antifluorite Mg2Ge, uniaxially strained by +1% along [001] by MN12-SX -> computed lowest direct band-gap energy E_dir 1.105 eV, median energy of optical excitations 2.683 eV [experiment: unstrained Mg2Ge (Fm-3m): smallest direct gap 1.64 eV]
RaBi2O6 in #162 by DFT-PBEsol -> computed lowest direct band-gap energy E_dir 1.397 eV
C12H10P2Te2 in #1, pressure: 6 GPa by rVV10 -> computed lowest direct band-gap energy E_dir 0.426 eV
MgCdSn2O6 in #146 by hybrid DFT (HSE06) -> computed lowest direct band-gap energy E_dir 3.594 eV, direction-averaged hole mass m_h (harmonic mean) 2.254 m_0
C16H11IS in P1 by r2SCAN+D4 -> computed lowest direct band-gap energy E_dir 1.532 eV
Ba2BiBr in R-3m by DFT-PBEsol -> computed lowest direct band-gap energy E_dir 0.806 eV
Pb4Sn2STe5 in #156 by hybrid DFT (HSE06) -> computed lowest direct band-gap energy E_dir 0.652 eV
PtS2 in #186, cell parameters taken from PbS2 by HSE12s -> computed lowest direct band-gap energy E_dir 1.503 eV, direction-averaged hole mass m_h (harmonic mean) 0.986 m_0
C10H12N2 in #14, pressure: 1 GPa by CAM-B3LYP -> computed lowest direct band-gap energy E_dir 7.911 eV
C14H8Se2 in #14 by HSE06+D3(BJ) -> computed lowest direct band-gap energy E_dir 3.141 eV
Bi2Sb4O8BrCl in I4/mmm by TASK -> computed lowest direct band-gap energy E_dir 2.669 eV
Ag2InAsTe4 in #82 by MS2 -> computed lowest direct band-gap energy E_dir 0.947 eV